cubic Al (No. 225), Cu-F pair (Cu on Al's site and F off-centre on a vacant Al site), cell with 108 lattice sites, actual separation 3.34 Å, nominal site separation 2.82 Å, 1 bridging host atom, F 3-fold coordinated to Al
functional: r2SCAN
shortest F-Al interatomic distance: 1.93 Å
off-center displacement of F: 1.50 Å

cubic IrAl (No. 221), interstitial fluorine (F_i) diffusion, highest saddle point along the three-dimensional migration path, F adjacent to 3 Al and 2 Ir
functional: r2SCAN
remark: the real crystal is probably full of vacancies, unlike this ideal one
shortest F-Al interatomic distance: 1.75 Å
shortest F-Ir interatomic distance: 2.07 Å
distance from F to the nearest ideal Al lattice site: 1.47 Å
jump length of F: 1.57 Å

CuAl2 (I4/mcm), F migration by the interstitial mechanism, at the highest saddle for diffusion in three dimensions, F next to 2 Al
functional: r2SCAN
shortest F-Al interatomic distance: 1.81 Å
distance from F to the nearest ideal Al lattice site: 1.42 Å
jump length of F: 2.44 Å

interstitial F at the Σ5 (310)[001] symmetric tilt grain boundary in CsCl-type NiAl, 3.86 solute atoms per nm²
functional: r2SCAN
remark: the solute changed the boundary's structure
d_min(F-Al): 1.88 Å
additional expansion perpendicular to the boundary plane vs. the clean boundary: 0.35 Å

RuAl (Pm-3m), F trapped at a vacancy of Ru, F next to 2 Al and 2 Ru
functional: r2SCAN
shortest F-Al interatomic distance: 1.97 Å
shortest F-Ru interatomic distance: 2.48 Å
off-centre distance of fluorine from the closest ideal ruthenium site (vacated): 0.96 Å